| formula | symmetry | case | theory | theoretical band gap [eV] |
|---|---|---|---|---|
| Cu4ZrS4 | I-42m | -0.8% biaxial strain in the (110) plane | HSE06 | 2.8 |
| Be$_2$CdHg$_2$O$_5$ | R3m, #160 | - | r2SCANh+SOC | 0.8 |